| Compound | Space group | Case | Method | Surface energy γ [J m-2] |
|---|---|---|---|---|
| AgP2 | P21/c | (001) surface, 3.6 Å film | GGA-PBEsol | 0.8 |